{"compound": "gas-phase dissociation ReO2(NMe2)⁻ → ReO2 + NMe2⁻", "method": "ωB97M-V//ωB97X-D3(BJ)", "remark": "not checked against measurements", "fragmentation energy at 0 K [eV]": 5.39}
{"compound": "the gas-phase dissociative ionization e⁻ + VO(OH) → VO + OH⁺ + 2 e⁻", "method": "CCSD(T)//ωB97X-D3(BJ)", "remark": "not checked against measurements; some of this molecule's thresholds have a large triples correction", "thermochemical threshold at 0 K [eV]": 17.48}
{"compound": "Ru(0001) (clean surface)", "system": "C atom (bonded to H and 2 N, and to Ru of the surface; one of 2 alike) of intact adsorbed 1,2,4-triazole, coverage 0.99 × 10¹⁴ cm⁻²", "method": "PBEsol ΔSCF on r2SCAN+rVV10 geometries", "remark": "its lab check passed, but had no case like this", "C 1s BE (vs. EF, one-point calibration to experiment) [eV]": 285.82}
{"compound": "amorphous InGaZnO4 of low density (5.53 g/cm³)", "system": "O atom (neighbours Zn at 1.91 Å (which has 4 O), Zn at 2.04 Å (5 O), Zn at 2.06 Å (4 O), In at 2.14 Å (6 O)), defect-free, quenched sample 1, 1 eV broadening, energy scale calibrated to ZnO's measured peak", "method": "LAK with a full core hole on r2SCAN geometries", "remark": "such values missed their lab check; a learned potential made the glass", "onset energy of the oxygen K-edge NEXAFS spectrum at the 0.25 Mb level [eV]": 531.96, "center of gravity of the O K-edge absorption from 528 to 548 eV [eV]": 538.37, "O K-edge XAS peak position (1st of 4 peaks) [eV]": 534.2, "O K-edge absorption peak energy (2nd of 4 peaks) [eV]": 539.0, "oxygen K-edge NEXAFS peak position (3rd peak out of 4) [eV]": 543.3, "E_peak (O K-edge XAS, peak 4 of 4) [eV]": 546.0}
{"compound": "Cl/InP(110) with 1.4 Cl atoms nm⁻² adsorbed on the originally clean surface", "system": "removal of one surface atom as InCl(g), periodic surface cell, 1.47 nm² in area", "method": "rev-vdW-DF2//r2SCAN+rVV10", "remark": "not checked against measurements; an upper bound", "removal energy of the most easily removed site found, with surface species providing any ligands [eV]": 2.09}
{"compound": "solid C8H12Ge (SMILES C=[CH][Ge]([CH]=C)([CH]=C)[CH]=C)", "system": "molecular crystal, space group Pbca, 8 formula units per primitive cell, hypothetical packing copied from the Si analogue", "method": "rev-vdW-DF2", "mass density [g/cm^3]": 1.350, "shortest lattice parameter [angstrom]": 9.125, "second-largest lattice constant [angstrom]": 9.736, "largest lattice constant [angstrom]": 20.030}
{"compound": "aqueous Ge-Ge bond oxidation with H₂O₂ as the oxidant in the GeH(GeH₃)(SiH₃)-GeH₃ cluster used to model SiGe", "system": "oxidation by a one-step mechanism, 1 mol dm⁻³ etchant, 3 explicit water molecules added", "method": "PBE0-D3(BJ)/SMD//B3LYP-D4", "remark": "this method missed its lab check; the change with temperature is unreliable; B3LYP-D4 and ωB97M-V disagree, so the saddle may be misplaced; ωB97M-V's barriers for Ge and SiGe are far above those from measured etch rates", "per-bond log10 TST rate (rate in s⁻¹) for 1 M etchant at T = 80 °C": -11.9}
{"compound": "(100)-oriented NiO with a clean surface", "system": "reaction Ni* + TaCl5(g) → [1 Ta in Ni's place, with 3 Cl adsorbed]* + NiCl2(g) at a top Ni atom (originally bonded to 5 O), periodic surface cell, 1.38 nm² in area", "method": "HSE06-D3(BJ)//r2SCAN+rVV10", "remark": "not checked against measurements", "ΔE_rxn of the conversion [eV]": -2.42}
{"compound": "aqueous cleavage of the Si-O bond of Si(CH=CH2)(OH)2-OSiH3 (a cluster model of a low-k film or a silane's monolayer) by acid hydrolysis with H3O⁺", "system": "extra explicit waters: 3, etchant: 1 M, mechanism: associative", "method": "ωB97M-V/C-PCM//B3LYP-D4", "remark": "this method missed its lab check; a structure keeps a stray imaginary mode; probably too high, as the hydronium must stay beside the bond", "ΔG‡ at 25 °C (maximum rise in G from the reactants or any prior minimum) [kJ/mol]": 87.4, "per-bond log10 TST rate (rate in s⁻¹) for 1 M etchant at T = 25 °C": -2.5}
{"compound": "amorphous SiO₂ surface model (OH coverage = 4.1 nm⁻²)", "system": "band of the Hf-N stretch of N bonded to two C and Hf (mixed with the skeletal bend at N bonded to two C and Hf; one mode per cell) at the reacting site after the step O-H* + O-Hf(C5H5)(NMe2)2* → (O)2Hf(C5H5)(NMe2)* + HNMe2 (earlier: HfCp(NMe2)3 binds at O-H and loses NMe2 as HNMe2), computational cell 1.5 nm² in area", "method": "r2SCAN+rVV10", "remark": "such values missed their lab check in r2SCAN+rVV10; one small patch, and a learned potential made the glass; the product may have lower forms; less sure, as it couples to atoms that were held", "band position (harmonic approximation) [cm⁻¹]": 522, "harmonic wavenumber after deuteration (H → D) [cm⁻¹]": 471}
{"compound": "a 5-layer stack of BN in Ab Ba Cb Bc Cb stacking", "system": "sites lettered from the bottom, anions in capitals", "method": "r2SCAN+rVV10", "remark": "not checked against measurements", "average electrostatic potential at the atoms of layer 5 relative to those of layer 4 (layers numbered from the bottom) [mV]": -26.2, "electron transfer into layer 5 from the underlying layer 4 [×10¹² cm⁻²]": 0.17}
{"compound": "monoclinic ZrO2", "space_group": "P21/c", "system": "N on O's site next to a vacancy of O, charge 0, spin 1/2, on the O site with 4 Zr at a mean 2.21 Å and the O site with 3 Zr at a mean 2.09 Å, about C1 symmetry, nucleus: Zr with 5 O at 2.09 to 2.18 Å and 1 N at 2.12 Å, 4.14 Å from the atom with the most spin", "method": "r2SCAN on HSE06 geometries", "atomic spin population (Voronoi partitioning) [electrons]": 0.173}
{"compound": "amorphous In-Ga-Zn-O (In:Ga:Zn = 3:1:1)", "system": "O atom (bonded to 1 In, 1 Ga and 1 Zn; 3.39 Å from the defect) at an O vacancy (charge +2; the missing O was bonded to 1 In and 3 Zn; nearest metals Zn at 2.2 Å, Zn at 2.6 Å, In at 2.7 Å, Zn at 2.7 Å and Zn at 3.3 Å)", "method": "HSE06 on r2SCAN geometries", "remark": "such values missed their lab check; a learned potential made the glass", "C_Q(¹⁷O) [MHz]": 5.08}
{"compound": "AlNi", "space_group": "Pm3̄m, cubic", "system": "freestanding 1.29 nm (100) film, 9 atomic layers thick, Al-terminated top and bottom, top side covered with 6.1 ordered F adatoms per nm², current in the [011] direction at 300 K", "method": "PBEsol on rescaled r2SCAN geometries", "remark": "not checked against measurements", "ballistic-limit G/W (chemical potential shift Δμ = -0.2 eV) [G₀/nm]": 16.4, "ballistic-limit G/W (chemical potential shift Δμ = -0.1 eV) [G₀/nm]": 16.0, "ballistic-limit G/W (chemical potential shift Δμ = +0.1 eV) [G₀/nm]": 16.0, "ballistic-limit G/W (chemical potential shift Δμ = +0.2 eV) [G₀/nm]": 14.7}
{"compound": "one Al atom on free-standing monolayer h-BN with a four-atom hole (one N and its three neighbours) whose 6 rim atoms are replaced by O", "method": "RPBE on r2SCAN+rVV10 geometries", "remark": "the same calculation in r2SCAN+rVV10 missed its lab check", "depth of the deepest binding site below the free-atom energy (positive if bound) [eV]": 0.01, "energy at the penetration transition state, referenced to the free atom [eV]": 0.83, "energy at the most stable site relative to an adatom on the pristine sheet [eV]": -0.05, "energy difference between the penetration transition state and an adatom on the pristine sheet, positive if the transition state is higher [eV]": 0.78}
{"compound": "the gas-phase reaction Zr(NMe2)4 + H2S → Zr(NMe2)3(SH) + HNMe2", "method": "ωB97M-V//PBE0-D3(BJ)", "remark": "not checked against measurements", "ΔH(298 K) of reaction [kJ/mol]": -45.3, "G(products) − G(reactants) at 298 K and 1 bar [kJ/mol]": -52, "G(products) − G(reactants) at 500 K and 1 bar [kJ/mol]": -58, "G(products) − G(reactants) at 700 K and 1 bar [kJ/mol]": -64}
{"compound": "the reaction CCHCH2CCCH2CHC* → CCHCH2CCCHCHC* + H* on Ir(211)", "method": "RPBE//rev-vdW-DF2", "transition-state energy relative to the adsorbed reactant [eV]": 0.47}
{"compound": "SeZn", "system": "Pᵢ, each chemical potential set to the energy per atom of the pure element", "method": "hybrid DFT (HSE06)", "remark": "a lower state may be missing; not checked against measurements", "formation energy with the Fermi level at midgap [eV]": 3.59, "thermodynamically stable charge state at EF = E_VBM + Eg/2 [e]": 1, "charge-state +3 formation energy (EF at the VB maximum) [eV]": 1.88, "charge-state +1 formation energy (EF at the VB maximum) [eV]": 2.38, "charge-state 0 formation energy (EF at the VB maximum) [eV]": 3.72, "charge-state -1 formation energy (EF at the VB maximum) [eV]": 5.21}
{"compound": "electron-induced dipolar dissociation (DD) of an isolated MoF molecule into Mo⁺ and F⁻", "method": "CCSD(T)//ωB97X-D3(BJ)", "remark": "not checked against measurements", "thermochemical threshold at 0 K [eV]": 8.51}
{"compound": "an O vacancy with added N near the interface of amorphous Al2O3 on amorphous InGa3Zn2O8", "system": "1.1 Å into the amorphous InGa3Zn2O8 from interface 1", "method": "HISS", "remark": "one site in one model; a metastable level in HSE06; the same calculation in HSE06 missed its lab check", "Et − Ev (0/-1), a-InGa₃Zn₂O₈ [eV]": 2.34}
{"compound": "bare Cu(111) slab", "system": "bis(ethylcyclopentadienyl)ruthenium adsorbed on a full inhibitor layer of methanethiol (bound by MeSH → CH3S* + ½ H2; 6.1 per nm²), 1.48 nm² of surface per supercell", "method": "rev-vdW-DF2//r2SCAN+rVV10", "remark": "not checked against measurements", "molecular E_ads, negative for exothermic adsorption [eV]": -0.70}
{"compound": "the gas-phase silylation GaF3 + SiH4 → Ga(SiH3)F2 + HF", "method": "r2SCAN-D4//ωB97X-D3(BJ)", "remark": "not checked against measurements", "ΔH‡(298 K) relative to separated reactants on the singlet surface [kJ/mol]": 87.3}
{"compound": "the gas-phase abstraction Cu(iPr-amd) + OH → Cu(CH3CH(CH2)NC(CH3)NCH(CH3)CH3) + H2O", "system": "iPr-amd: N,N'-diisopropylacetamidinate", "method": "r2SCAN-D4//ωB97X-D3(BJ)", "remark": "the same calculation in ωB97M-V missed its lab check on transition metals' reaction enthalpies", "molar reaction enthalpy ΔrH at T = 298 K [kJ/mol]": -134.7}
{"compound": "F_O in amorphous In-Ga-Zn-O (In:Ga:Zn = 4:1:1)", "system": "Fermi level at the conduction band edge, reference states ½F₂ and ½O₂, oxygen site with original nearest neighbors Ga (2.07 Å) and In (2.18, 2.19, 2.20 Å)", "method": "HSE06 (relaxed in HSE06)", "remark": "a learned potential made the glass; not checked against measurements; one site in one model", "defect formation energy E^f[X^q] for q = +1 [eV]": -1.54, "defect formation energy E^f[X^q] for q = -1 [eV]": 1.92}
{"compound": "bare W(110) slab", "system": "HfI4 adsorbed on a full inhibitor layer of butylphosphonic acid (bound by BuPO3H2 → PC4H10O3* + ½ H2; 5.4 per nm²), less one molecule per cell,, 1.48 nm² of surface per supercell", "method": "rev-vdW-DF2//r2SCAN+rVV10", "remark": "not checked against measurements; the reference layer relaxed to a lower form", "molecular E_ads, negative for exothermic adsorption [eV]": -0.57}
{"compound": "an N dangling bond (backed by two Ga and one Al) near the interface of Al2O3 on Al0.25Ga0.75N(0001)", "system": "1.1 Å into the Al0.25Ga0.75N from interface 2, the N face, (000-1), of Al0.25Ga0.75N against Al2O3, total charge 0, reaction: N• + H2 → N-H + H", "method": "RPBE", "remark": "one path at one site in one model; not checked against measurements", "final-state energy, EFS, with the bare neutral dangling bond and H₂ in the gas phase as the energy zero [eV]": 0.66, "reaction energy referenced to isolated reactants, with the products fully separated [eV]": 0.03}
{"compound": "reaction MoH2Cp2* → MoH2(cyclo[CCHCHCHCH])(Cp)* + H* on Si-terminated tetragonal MoSi2(112) precovered with 15.7 Si per nm²", "system": "slab area 1.65 × 10⁻¹⁴ cm² per cell", "method": "r2SCAN+rVV10//rev-vdW-DF2", "remark": "the same calculation in rev-vdW-DF2 missed its lab check on clean surfaces' barriers; the surface itself rearranges; the layer rearranges into a lower form than its reference; an adsorbed state may be short-lived; the barrier may be far too high, as the path may not begin at the reactant's lowest pose; the search may have missed a lower arrangement of the layer; the layer is metastable", "transition-state energy relative to the adsorbed reactant [eV]": 2.31}
{"compound": "Au", "space_group": "Fm3̄m, cubic", "system": "substitutional Pb on the Au site at the maximum of the generalized stacking fault energy (GSFE) curve for 1/6[112̄] slip on the (111) plane", "method": "PBEsol on r2SCAN geometries", "remark": "not checked against measurements", "E_seg at the site nearest the fault plane, negative for binding [eV]": -0.159}
{"compound": "amorphous Al₂O₃ film surface with an areal OH density of 7.2/nm²", "system": "reaction Si(nPr)Cl3 → SiC3H7Cl2* + Cl* (Si(nPr)Cl3 = trichloro(propyl)silane), 10 Pa gas pressure, 1.11 nm² cell", "method": "transition-state theory on rev-vdW-DF2//r2SCAN+rVV10", "remark": "this method missed its lab check on sticking probabilities; includes a surface proton's move; one patch of a glass that a learned potential made; other bonds change too; the product can fall back, so it assumes a further step that takes 1 s; the slab has a lower form; with estimated vibrations", "log₁₀ of the net reaction rate per surface site (s⁻¹) at 150 °C, side reactions ignored": 0.6, "log₁₀ of the net reaction rate per surface site (s⁻¹) at 250 °C, side reactions ignored": -1.9, "log₁₀ of the net reaction rate per surface site (s⁻¹) at 350 °C, side reactions ignored": -4.0, "log₁₀ of the net reaction rate per surface site (s⁻¹) at 450 °C, side reactions ignored": -5.6}
{"compound": "AlPt", "space_group": "P2₁3, cubic", "system": "Pt lattice sites left vacant at random, Pt-site fraction 12%, overall site fraction 6.2/100", "method": "DFT (PBEsol)", "rms displacement u_rms of atoms from their lattice sites [angstrom]": 0.07, "largest principal strain against the perfect crystal at equal volume (in any cell, uncertain by up to 2 points) [%]": 0.2}
{"compound": "amorphous HfO2 with 6.7 OH per nm²", "system": "(cyclopentadienyl)tris(dimethylamido)hafnium adsorbed on a full inhibitor layer of pivalic acid (bound by tBuCOOH + OH* → C5H9O2* + H2O; 3.3 per nm²), less one molecule per cell,, 1.19 nm² cell, gas at 10 Pa", "method": "transition-state theory on ωB97M-V//r2SCAN+rVV10", "remark": "not checked against measurements; one patch of a glass that a learned potential made; with estimated vibrations", "log10 of the equilibrium fractional coverage of the molecular (non-dissociated) precursor state at 250 °C, ignoring its reactions": -4.0}
{"compound": "gas-phase reaction TiCp(OMe)3 + NH3 → Ti(NH2)(OMe)3 + CpH", "method": "transition-state theory on ωB97M(2)//PBE0-D3(BJ)", "remark": "not checked against measurements; the barrier from the reactants' complex may be much higher", "lg(k′/s⁻¹) at 200 °C and 100 Pa coreactant partial pressure, pseudo-first-order": -12.1, "lg(k′/s⁻¹) at 300 °C and 100 Pa coreactant partial pressure, pseudo-first-order": -9.5, "lg(k′/s⁻¹) at 400 °C and 100 Pa coreactant partial pressure, pseudo-first-order": -7.7}